Computed values

Formula, System, Method, Remark, "Ga 2p3/2 core-level binding energy (CLBE, from the surface's pre-adsorption vacuum level, aligned to one measured peak) [eV]"
pristine GaAs (110) facet, "surface Ga atom (bonded to 3 As, and to O of the adsorbate; 0.5 Å below the adsorbate-free surface's top heavy atom) beside reacted H2O2 (split into H2O (on Ga) and O (on As and Ga)), coverage = 0.74/nm2", HSE06 ΔSCF on r²SCAN+rVV10 geometries, "its lab check passed, but had no case like this; its calibration, in a metal, may not carry over; other products may be lower", 1121.94
pristine GaN (101̄0) facet, "surface Ga atom (bonded to 3 N, and to O of the adsorbate; level with the adsorbate-free surface's top heavy atom; Ga-N 1.87 to 1.95 Å, Ga-adsorbate O 2.16 Å) beside intact adsorbed CO2, coverage = 1.01/nm2", PBEsol ΔSCF on r²SCAN+rVV10 geometries, "its lab check passed, but had no case like this; its calibration, in a metal, may not carry over", 1122.00
"Si(100)-(2×1), with one OH and one H on each dimer, and every OH on the same side of the row", "Ga atom (bonded to 3 Cl, and to O of the surface) of intact adsorbed GaCl3, coverage 0.85 per nm²", HSE06 ΔSCF on r²SCAN+rVV10 geometries, "its lab check passed, but had no case like this; the surface is metastable, as it has a lower form; its calibration, in a metal, may not carry over", 1123.34
beta-Ga₂O₃ (010) (clean surface), "surface Ga atom (bonded to 3 O, and to N of the adsorbate; 0.1 Å below the adsorbate-free surface's top heavy atom; one of 2 alike) beside intact adsorbed SiMe2(NMe2)2, coverage = 0.73/nm2", HSE06 ΔSCF on r²SCAN+rVV10 geometries, "its lab check passed, but had no case like this; the surface is metastable, as it has a lower form; its calibration, in a metal, may not carry over; at best metastable, as a reacted form is lower", 1123.21
bare a-Al₂O₃ surface, "Ga atom (in C2H6Ga; bonded to 2 C, and to 2 O of the surface) of reacted GaMe3 (split into C2H6Ga (on O) and CH3 (on Al)), coverage = 0.90/nm2", HSE06 ΔSCF on r²SCAN+rVV10 geometries, "its lab check passed, but had no case like this; one small patch, and a learned potential made the glass; its calibration, in a metal, may not carry over; other products may be lower", 1122.94